Computed values

r²SCAN run on non-crystalline Ga-Zn oxide of metal composition Ga:Zn = 2:1, O atom (bonded to 2 Ga and 2 Zn; 2.92 Å from the defect) at an O vacancy (charge +2; the missing O was bonded to 2 Ga and 1 Zn; nearest metals Zn at 2.2 Å, Ga at 2.9 Å, Ga at 3.4 Å, Ga at 3.4 Å and Zn at 3.4 Å) (remark: such values missed their lab check; a learned potential made the glass; includes a lasting rearrangement of the glass) finished: ¹⁷O quadrupole coupling C_Q (eQV_zz/h) = 2.86 MHz, quadrupole asymmetry parameter η = 0.68
HSE06 on r²SCAN geometries run on amorphous InGaZnO_x (In/Ga/Zn molar ratio 1/4/1), O atom (bonded to 3 Ga and 1 Zn at 1.87 to 2.17 Å), defect-free, quenched sample 7 (remark: such values missed their lab check; a learned potential made the glass) finished: ¹⁷O quadrupole coupling C_Q (eQV_zz/h) = -3.18 MHz
r²SCAN run on amorphous In-Ga-Zn oxide (In:Ga:Zn = 3:2:1), O atom (bonded to 2 In and 2 Ga; 3.88 Å from the defect) at interstitial H (charge +1; as a hydroxyl; nearest metals Ga at 2.4 Å, In at 2.5 Å, In at 2.8 Å, In at 2.9 Å and In at 3.0 Å) (remark: such values missed their lab check; a learned potential made the glass) finished: ¹⁷O quadrupole coupling C_Q (eQV_zz/h) = 1.93 MHz, quadrupole asymmetry parameter η = 0.22
LAK on r²SCAN geometries run on non-crystalline In-Ga oxide of metal composition In:Ga = 1:2, O atom (bonded to 1 In and 2 Ga; 2.94 Å from the defect) at an O vacancy holding one H (charge +1; as H on metal; the missing O was bonded to 1 In and 2 Ga; nearest metals Ga at 1.9 Å, In at 2.3 Å, Ga at 2.5 Å, Ga at 2.8 Å and Ga at 3.5 Å) (remark: such values missed their lab check; a learned potential made the glass) finished: ¹⁷O quadrupole coupling C_Q (eQV_zz/h) = 4.82 MHz
LAK on r²SCAN geometries run on non-crystalline In-Zn oxide of metal composition In:Zn = 5:1, O atom (bonded to 3 In and 1 Zn; 2.83 Å from the defect) at an O vacancy holding one H (charge +1; as H on metal; the missing O was bonded to 3 In; nearest metals In at 1.9 Å, In at 2.0 Å, In at 2.1 Å, Zn at 3.5 Å and In at 3.5 Å) (remark: such values missed their lab check; a learned potential made the glass) finished: ¹⁷O quadrupole coupling C_Q (eQV_zz/h) = 2.51 MHz
r²SCAN run on non-crystalline Ga-Zn oxide of metal composition Ga:Zn = 5:1, O atom (bonded to 3 Ga; 2.90 Å from the defect) at an O vacancy with one H 2.2 Å away (charge -1; as H on metal; the missing O was bonded to 2 Ga and 1 Zn; the metals nearest to the vacant site are Ga at 1.4 Å, Ga at 1.6 Å, Zn at 2.4 Å, Ga at 2.7 Å and Zn at 3.1 Å) (remark: such values missed their lab check; a learned potential made the glass; metals trap two of the electrons) finished: ¹⁷O quadrupole coupling C_Q (eQV_zz/h) = 6.38 MHz, quadrupole asymmetry parameter η = 0.62
HSE06 on r²SCAN geometries run on amorphous Ga-Zn oxide (Ga:Zn = 1:1), O atom (bonded to 3 Ga and 1 Zn; 3.37 Å from the defect) at an O vacancy holding one H (charge +1; as H on metal; the missing O was bonded to 2 Ga and 2 Zn; nearest metals Ga at 1.8 Å, Ga at 2.1 Å, Zn at 2.4 Å, Zn at 2.4 Å and Zn at 3.5 Å) (remark: such values missed their lab check; a learned potential made the glass) finished: ¹⁷O quadrupole coupling C_Q (eQV_zz/h) = 3.14 MHz
r²SCAN run on non-crystalline In-Ga oxide of metal composition In:Ga = 2:1, O atom (bonded to 2 In and 2 Ga; 3.51 Å from the defect) at an O vacancy (charge +2; the missing O was bonded to 4 In; nearest metals In at 2.2 Å, In at 2.4 Å, In at 2.6 Å, In at 2.7 Å and In at 3.5 Å) (remark: such values missed their lab check; a learned potential made the glass) finished: ¹⁷O quadrupole coupling C_Q (eQV_zz/h) = 3.30 MHz, quadrupole asymmetry parameter η = 0.81
HSE06 on r²SCAN geometries run on non-crystalline In-Ga oxide of metal composition In:Ga = 1:5, O atom (bonded to 1 In and 2 Ga; 3.89 Å from the defect) at interstitial H (charge +1; as a hydroxyl; nearest metals Ga at 2.4 Å, In at 2.6 Å, Ga at 2.7 Å, Ga at 2.9 Å and Ga at 3.0 Å) (remark: such values missed their lab check; a learned potential made the glass) finished: ¹⁷O quadrupole coupling C_Q (eQV_zz/h) = 6.07 MHz
HSE06 on r²SCAN geometries run on non-crystalline In-Zn oxide of metal composition In:Zn = 2:1, O atom (bonded to 2 In and 2 Zn; 3.97 Å from the defect) at interstitial H (charge -1; as H on metal; nearest metals Zn at 2.0 Å, In at 2.0 Å, Zn at 2.0 Å, Zn at 2.3 Å and Zn at 3.1 Å) (remark: such values missed their lab check; a learned potential made the glass; it may ionize in a larger cell; usually not the lowest form at this charge) finished: ¹⁷O quadrupole coupling C_Q (eQV_zz/h) = 2.81 MHz
r²SCAN run on non-crystalline Ga-Zn oxide of metal composition Ga:Zn = 1:2, O atom (bonded to 2 Ga and 1 Zn; 3.97 Å from the defect) at an O vacancy (charge 0; the missing O was bonded to 1 Ga and 2 Zn; nearest metals Ga at 1.5 Å, Zn at 1.5 Å, Zn at 2.1 Å, Ga at 3.2 Å and Zn at 3.4 Å) (remark: such values missed their lab check; a learned potential made the glass) finished: ¹⁷O quadrupole coupling C_Q (eQV_zz/h) = 4.95 MHz, quadrupole asymmetry parameter η = 0.77
HSE06 on r²SCAN geometries run on amorphous-phase Ga2O3, O atom (bonded to 3 Ga at 1.83 to 1.98 Å) (the lower in coupling of 2 such), defect-free, quenched sample 8 (remark: such values missed their lab check; a learned potential made the glass) finished: ¹⁷O quadrupole coupling C_Q (eQV_zz/h) = 4.45 MHz